Computed values

Calculations on the (100) surface of W5Mo (C2/m) (9.5 Å film) with PBEsol yield a calculated energy gap of 0.0 eV.
Calculations on a neutral Sr vacancy defect (Vac(Sr)) (next to 4 Br and 3 Cl) in SrClBr (Pm, no. 6) (24 atoms per supercell) with RS-DDH (remark: doubtful) yield a calculated width of the largest electronic gap close to E_F of 4.130 eV.
Calculations on Sn-site Bi (Bi(Sn)) in SnGe11 (Cm, no. 8) (1/4 substitution) with PET-OMat-S (machine-learned potential) yield a ΔE_sub of 0.6 eV.
With SOGGA, we obtain for a neutral Se vacancy in Pb2SnSe2Te (P-3m1) (24-atom cell, from the pure elements) (remark: doubtful: it includes the strain energy of another functional's geometry) a ΔE_f of 2.3 eV.